First-principles data

[HSE06-D3(BJ)//r2SCAN+rVV10] bulk solid CoCl₂ (space group R-3m), etch reaction CoCl2(s) + HNMe2(g) → CoCl(NMe2)(g) + HCl(g) (remark: only r2SCAN+rVV10 has a lab check's verdict): energy change of the overall reaction per etched atom = 3.36 eV
[ωB97M-V//r2SCAN+rVV10] amorphous HfO2 with 6.7 F per nm², reaction Hf* + 4 F* + 4 HBr(g) → Hf vacancy + HfBr4(g) + 4 HF(g) at a top Hf atom (originally bonded to 5 F and 1 O), 1.19 nm² cell (remark: r2SCAN+rVV10 missed its lab check on which materials etch; one patch of a glass that a learned potential made; the surface is metastable, as it has a lower form): energy change of the overall reaction per etched atom = 5.26 eV
[RPBE//r2SCAN+rVV10] bulk Rh crystal (space group Fm-3m), etch reaction Rh(s) + 2 HCl(g) + 2 CO(g) → RhCl2(CO)2(g) + H2(g) (remark: only r2SCAN+rVV10 has a lab check's verdict): energy change of the overall reaction per etched atom = -0.49 eV
[ωB97M-V//r2SCAN+rVV10] bare (1̄11) surface of monoclinic HfO₂, reaction Hf* + 4 Htfac(g) → Hf vacancy holding 4 H + Hf(tfac)4(g) (tfac = trifluoroacetylacetonate) at a top Hf atom (originally bonded to 6 O), 1.31 nm² cell (remark: r2SCAN+rVV10 missed its lab check on which materials etch): energy change of the overall reaction per etched atom = -2.97 eV
[ωB97M-V//r2SCAN+rVV10] fluorinated α-phase Al₂O₃(0001) with 15.3 F per square nanometre, reaction Al* + 3 F* + 2 CH3CN(g) → Al vacancy + AlF3(CH3CN)2(g) at a top Al atom (originally bonded to 3 O and 3 F), 1.37 nm² cell (remark: not checked against measurements): energy change of the overall reaction per etched atom = 2.85 eV
[r2SCAN+rVV10] β-ZrF4(100), reaction Zr* + 4 F* + 3 SiCl4(g) → Zr vacancy + ZrFCl3(g) + 3 SiFCl3(g) at a top Zr atom (originally bonded to 6 F), 1.54 nm² cell (remark: this method missed its lab check on which materials etch): energy change of the overall reaction per etched atom = 2.41 eV
[HSE06-D3(BJ)//r2SCAN+rVV10] ZnF2(110), reaction Zn* + 2 F* + 2 SiH4(g) → Zn vacancy + ZnH2(g) + 2 SiH3F(g) at a top Zn atom (originally bonded to 5 F), 1.65 nm² cell (remark: r2SCAN+rVV10 missed its lab check on which materials etch): energy change of the overall reaction per etched atom = 2.38 eV
[ωB97M-V//r2SCAN+rVV10] GaF₃(011̄2) surface at a six-coordinate site, reaction Ga* + 3 F* + Hacac(g) → Ga vacancy + GaF2(acac)(g) + HF(g) at a top Ga atom (originally bonded to 6 F), 2.01 nm² cell (remark: r2SCAN+rVV10 missed its lab check on which materials etch): energy change of the overall reaction per etched atom = 3.28 eV
[HSE06-D3(BJ)//r2SCAN+rVV10] amorphous HfF4, reaction Hf* + 4 F* + 2 Al(CH3)3(g) → Hf vacancy + HfF2(CH3)2(g) + 2 AlF(CH3)2(g) at a top Hf atom (originally bonded to 6 F), 1.39 nm² cell (remark: r2SCAN+rVV10 missed its lab check on which materials etch; one site of one small amorphous model): energy change of the overall reaction per etched atom = 3.09 eV
[r2SCAN+rVV10] α-AlF₃(011̄2) at its fivefold-coordinated site, reaction Al* + 3 F* + 2 Al(CH3)3(g) → Al vacancy + 3 AlF(CH3)2(g) at a top Al atom (originally bonded to 5 F), 1.92 nm² cell (remark: this method missed its lab check on which materials etch): energy change of the overall reaction per etched atom = 5.16 eV
[RPBE//r2SCAN+rVV10] bulk solid NiCl₂ (space group R-3m), etch reaction NiCl2(s) + TMEDA(g) → NiCl2(TMEDA)(g) (TMEDA = tetramethylethylenediamine) (remark: only r2SCAN+rVV10 has a lab check's verdict): energy change of the overall reaction per etched atom = -0.39 eV
[ωB97M-V//r2SCAN+rVV10] bulk solid SnF₄ (space group I4/mmm), etch reaction SnF4(s) + 2 HNMe2(g) → SnF2(NMe2)2(g) + 2 HF(g) (remark: only r2SCAN+rVV10 has a lab check's verdict): energy change of the overall reaction per etched atom = 2.69 eV